Calculated properties

At the r2SCAN on HSE06 geometries level, Li on Ga's site in β-Ga2O3 in C2/m (charge 0, spin 1, on the Ga site with 4 O at a mean 1.84 Å, about C1 symmetry, nucleus: Ga with 4 O at 1.82 to 1.89 Å, 3.54 Å from the atom with the most spin) shows a quadrupole coupling eQVzz/h of ⁶⁹Ga of -22.5 MHz and a net spin on the atom (in its Voronoi cell) of -0.007 electrons. According to DD-PBE0 on HSE06 geometries, an Os dopant on a Ga site (Os_Ga) in wurtzite GaN in No. 186 (charge +3, spin 1, about C3v symmetry, nucleus: Ga with 4 N at 1.94 to 1.96 Å, 4.55 Å from the atom with the most spin, mean of 3 alike) (remark: the sign means little, as η is near 1) has a quadrupole coupling eQVzz/h of ⁶⁹Ga of -6.15 MHz.